interstitial hydrogen near the interfaces of SiO₂ with the two polar faces of 4H-SiC (model 3), 3.1 Å deep in amorphous SiO₂, counted from interface 1 (Si face (0001) of 4H-SiC), coordinated by 1 O at charge +1, by 1 Si at charge -1 by TASK (remark: one site in one model; its depth differs with its charge; the same calculation in HSE06 missed its lab check) -> +1/-1 trap level above the valence band edge of 4H-SiC 1.29 eV